the (100) Sr2ZrTiO6 surface (I4/m) (film 5.7 angstroms in thickness) was studied in PBE, where its mean distance to the nearest neighbour equals 2.023 Å, its distance between the film's outermost nuclei equals 4.815 Å and its shortest distance between two atoms equals 1.774 Å. Within PBEsol, the (100) surface of In2O3 (C2/m) (11.6 Å film) is found to have an ionization potential of 6.43 eV. When In2O3 (Ia-3) is measured, the ionisation energy is 8.15 eV.